Q: What does DFT-r2SCAN give for tetragonal CaAgBi intermetallic (space group P4/nmm, tetragonal)?
A: The density of states N(E) averaged over approximately E_F ± 0.2 eV is 0.058 states/eV per atom.

Q: What does AM05 give for Sc4PdAg3 (space group P4/mmm)?
A: The density of states N(E) averaged over approximately E_F ± 0.2 eV is 0.840 states/eV per atom.

Q: What does DFT (LDA) give for hexagonal manganese germanide Mn₂Ge (space group P6₃/mmc, hexagonal)?
A: The density of states N(E) averaged over approximately E_F ± 0.2 eV is 1.110 states/eV per atom, the spin polarisation near the Fermi level is -2.83 % and the maximum local spin moment is 1.755 Bohr magnetons.

Task: estimate the DFT-r2SCAN result for orthorhombic titanium niobium cobalt silicide Ti₂NbCoSi₄ (space group Pmmm, orthorhombic).
Answer: density of states N(E) averaged over approximately E_F ± 0.2 eV 0.775 states/eV per atom

Task: estimate the DFT (LDA) result for tetragonal cobalt platinum arsenide CoPtAs (space group P4/nmm, tetragonal) (lattice parameters set to CoNiAs values).
Answer: density of states N(E) averaged over approximately E_F ± 0.2 eV 0.260 states/eV per atom

Task: estimate the WC result for orthorhombic Zr₃Pd₃Al₂Ga intermetallic (space group Amm2, orthorhombic).
Answer: density of states N(E) averaged over approximately E_F ± 0.2 eV 0.443 states/eV per atom

Task: estimate the DFT (LDA) result for orthorhombic In₃B₂NAs₄ (space group Imm2, orthorhombic).
Answer: density of states N(E) averaged over approximately E_F ± 0.2 eV 0.173 states/eV per atom

Q: What does vdW-DF-cx give for orthorhombic V₃RhPt₄ intermetallic (space group Amm2, orthorhombic) (at 8 GPa)?
A: The density of states N(E) averaged over approximately E_F ± 0.2 eV is 0.998 states/eV per atom.

Task: estimate the DFT (LDA) result for orthorhombic Y₄Pt₃Ga intermetallic (space group Pmm2, orthorhombic) (-1% equibiaxial strain in (001)).
Answer: density of states N(E) averaged over approximately E_F ± 0.2 eV 0.713 states/eV per atom

Task: estimate the BLYP result for hexagonal YAgSn intermetallic (space group P6₃mc, hexagonal) (+2.4% equibiaxial strain in (0001)).
Answer: density of states N(E) averaged over approximately E_F ± 0.2 eV 0.171 states/eV per atom

Q: What does DFT (LDA) give for TiSnPtSe6 (space group R3) (at 1 GPa)?
A: The density of states N(E) averaged over approximately E_F ± 0.2 eV is 0.349 states/eV per atom.

Task: estimate the WC result for tetragonal Ta₅W₄Mo intermetallic (space group P4/mmm, tetragonal) (uniaxially strained by +1.5% along [110]).
Answer: density of states N(E) averaged over approximately E_F ± 0.2 eV 0.689 states/eV per atom

Task: estimate the BEEF-vdW result for cubic Co₇Cu intermetallic (space group Fm3̄m, cubic).
Answer: density of states N(E) averaged over approximately E_F ± 0.2 eV 1.208 states/eV per atom, spin polarisation near the Fermi level -78.52 %, polycrystalline shear modulus in the Voigt-Reuss-Hill approximation 81.52 GPa, Hill-averaged Young's modulus 213.0 GPa, stiffness matrix element C11 242.0 GPa and stiffness matrix element C12 154.1 GPa

Q: What does DFT-HSE06 give for tetragonal Ag₅Al₂ intermetallic (space group I4/mmm, tetragonal) (at 5 GPa)?
A: The density of states N(E) averaged over approximately E_F ± 0.2 eV is 0.202 states/eV per atom.

Task: estimate the DFT (LDA) result for cubic NbCu₇ intermetallic (space group Fm3̄m, cubic) (remark: doubtful: the smearing may have much effect on the result).
Answer: density of states N(E) averaged over approximately E_F ± 0.2 eV 1.024 states/eV per atom and maximum local spin moment 0.000 Bohr magnetons

Q: What does HISS give for cubic palladium silicide PdSi (space group Pm3̄m, cubic)?
A: The density of states N(E) averaged over approximately E_F ± 0.2 eV is 0.260 states/eV per atom, the average Fermi velocity is 11.13 10⁵ m/s and the energy per atom referenced to the Pnma structure is 321.4 meV per atom.

Task: estimate the DFT-r2SCAN result for VNbMoRu3 (space group P4mm).
Answer: density of states N(E) averaged over approximately E_F ± 0.2 eV 0.896 states/eV per atom

Task: estimate the DFT-r2SCAN result for tetragonal lead germanide PbGe₉ (space group I4̄m2, tetragonal) (+0.5% equibiaxial strain in (100)).
Answer: density of states N(E) averaged over approximately E_F ± 0.2 eV 0.047 states/eV per atom, energy difference ΔE with respect to the unstrained lattice 0.386 meV per atom and mean biaxial stress (tension positive) 0.631 GPa

Q: What does DFT-HSE06 give for monoclinic Ni₆Ga₂In intermetallic (space group C2/m, monoclinic) (lattice parameters set to Ni₆Ga₂Al values)?
A: The density of states N(E) averaged over approximately E_F ± 0.2 eV is 0.399 states/eV per atom.

Task: estimate the DFT-r2SCAN result for orthorhombic Mo₃Co₃Ag₂ intermetallic (space group Pmm2, orthorhombic).
Answer: density of states N(E) averaged over approximately E_F ± 0.2 eV 0.843 states/eV per atom, spin polarisation near the Fermi level -16.30 % and maximum local spin moment 1.982 Bohr magnetons

Task: estimate the DFT-HSE06 result for antiperovskite Y₃SnC.
Answer: density of states N(E) averaged over approximately E_F ± 0.2 eV 0.364 states/eV per atom

Task: estimate the HSEsol result for hexagonal niobium phosphide NbP₂ (space group P6/mmm, hexagonal).
Answer: density of states N(E) averaged over approximately E_F ± 0.2 eV 0.515 states/eV per atom and average Fermi velocity 8.151 10⁵ m/s

Task: estimate the DFT (LDA) result for tetragonal Mn₂GeIn (space group P4/mmm, tetragonal).
Answer: density of states N(E) averaged over approximately E_F ± 0.2 eV 0.671 states/eV per atom, average Fermi velocity 2.983 10⁵ m/s, spin polarisation near the Fermi level -20.28 %, polycrystalline shear modulus in the Voigt-Reuss-Hill approximation 71.54 GPa, Hill-averaged Young's modulus 185.1 GPa and stiffness matrix element C11 273.6 GPa

Task: estimate the r²SCAN+SOC result for rhombohedral Hf₄AuCu₂Ga intermetallic (space group R3̄m, rhombohedral).
Answer: density of states N(E) averaged over approximately E_F ± 0.2 eV 0.807 states/eV per atom

Q: What does vdW-DF-cx give for cubic In₂Pb intermetallic (space group Fm3̄m, cubic) (remark: doubtful)?
A: The density of states N(E) averaged over approximately E_F ± 0.2 eV is 0.295 states/eV per atom.

Q: What does DFT-HSE06 give for Re7Fe (space group Fm-3m) (on the lattice of Mn7Fe)?
A: The density of states N(E) averaged over approximately E_F ± 0.2 eV is 0.436 states/eV per atom and the maximum local spin moment is 0.001 Bohr magnetons.

Q: What does WC give for tetragonal uranium nickel silicide UNi₅Si₃ (space group P4/mmm, tetragonal)?
A: The density of states N(E) averaged over approximately E_F ± 0.2 eV is 1.669 states/eV per atom and the maximum local spin moment is 0.000 Bohr magnetons.

Task: estimate the DFT-PBEsol result for Ag3Al5 (space group Pmmm).
Answer: density of states N(E) averaged over approximately E_F ± 0.2 eV 0.326 states/eV per atom

Q: What does SOGGA give for tetragonal Sr₄Al₅La intermetallic (space group P4/mmm, tetragonal) (lattice parameters set to Sr₄Mg₅La values) (remark: doubtful)?
A: The density of states N(E) averaged over approximately E_F ± 0.2 eV is 0.672 states/eV per atom.

Q: What does DFT-r2SCAN give for Sr2MgPd4Sb3 (space group P-4m2) (+3.6% biaxial strain in the (100) plane, other dimensions held)?
A: The density of states N(E) averaged over approximately E_F ± 0.2 eV is 0.430 states/eV per atom and the mean biaxial stress (tension positive) is 5.697 GPa.

Q: What does DFT (LDA) give for cubic Ru₂FeAl intermetallic (space group Fm3̄m, cubic) (-0.8% equibiaxial strain in (110)) (remark: not the ground state)?
A: The density of states N(E) averaged over approximately E_F ± 0.2 eV is 0.778 states/eV per atom, the average Fermi velocity is 3.043 10⁵ m/s, the spin polarisation near the Fermi level is 38.81 %, the maximum local spin moment is 2.451 Bohr magnetons, the spin-orbit-induced magnetic anisotropy energy (positive for an easy axis) is -0.007 meV per atom and the magnetocrystalline anisotropy energy density (positive for an easy axis) is -0.090 MJ/m³.

Task: estimate the DFT (LDA) result for trigonal Zr₃Se₂Te₄ (space group P3̄m1, trigonal).
Answer: density of states N(E) averaged over approximately E_F ± 0.2 eV 0.304 states/eV per atom